First-principles data

compound	system	method	remark	TS energy vs. gas-phase reactant [eV]
Ru(tmm)(CO)3(ads) → Ru(CO)3(ads) + tmm(ads) on O-precovered (8.9 per nm²) Ru(10-15)	1.69 nm² cell, tmm: trimethylenemethane	rev-vdW-DF2	this method missed its lab check on clean surfaces' barriers; the layer has a lower arrangement that the search missed; the layer rearranges into a higher form than its reference, and a lower one may exist; the search may have missed a lower arrangement of the layer	-1.77